DFT results

Calculations on NiGeO₃ (space group Pnma) (temperature: 300) with Boltzmann equation in the hybrid HSE06 (remark: without scattering by spins) yield a mean phonon thermal conductivity at 300 K from Boltzmann transport with the HSE06 hybrid functional of 19.26 W/m·K, a smallest eigenvalue of the HSE06 κ_l tensor at 300 K of 8.75 W/m·K and a lattice thermal conductivity anisotropy κ_max/κ_min at 300 K (HSE06) of 3.6.
With phonons at Γ and the response to a field (r²SCAN), we obtain for CdGaSbS (space group Pmn21) (temperature: 900, bands: hse06, carriers: electrons, doping: 19) a static permittivity entered in the AMSET transport calculation of 12.2 and an effective polar optical phonon energy ħω_po of 31 meV.
Calculations on Y₂Ca₂TeSe₃ (space group I4/mmm) with r²SCAN yield a mass density of 4.93 g cm⁻³, an E_compound − E_competing phases of 67 meV atom⁻¹, an atomisation energy per atom of 4.79 eV atom⁻¹ and a total DOS at the Fermi energy of 0.32 per eV per atom.
With r²SCAN+rVV10, we obtain for MoS2 (space group P-6m2) a calculated energy gap of 1.3 eV.
Calculations on InBa₁₁Sb₂As₇ (space group Iba2) with r²SCAN+rVV10 yield an E_form of -1.3 eV atom⁻¹.
With r²SCAN+rVV10, we obtain for the Zn₂LuLiTe₄(112̄0) surface (space group R3m) a specific surface energy of 0.6 J m⁻².
With Boltzmann equation in r²SCAN+rVV10, we obtain for Be₃TeSe₂ (space group P3₁) (temperature: 300) a direction-averaged lattice contribution to the thermal conductivity at 300 K from Boltzmann transport theory at the r2SCAN level of 36.90 W/m·K, a smallest principal value of the lattice thermal conductivity tensor at 300 K from r²SCAN with van der Waals interactions of 36.6 W/m·K, a κ_ph anisotropy ratio (max/min, 300 K, r2SCAN-BTE) of 1.01, an average phonon linewidth-to-frequency ratio at 300 K from the Boltzmann transport equation with r2SCAN of 0.25 % and a coherence fraction κ_C/(κ_P + κ_C) at 300 K from r2SCAN BTE calculations of 0.47 %.
With HSE06, we obtain for PrK₂SbS₄ (space group P2/c) (remark: 4f levels left out) a calculated lowest direct bandgap of 2.54 eV and a calculated energy gap including spin-orbit interaction of 1.80 eV.